Simulation summary

With DFT-r2SCAN, we obtain for cubic scandium cobalt boride Sc2Co21B6 (Fm-3m) a volume of 10.1 Å³ per atom.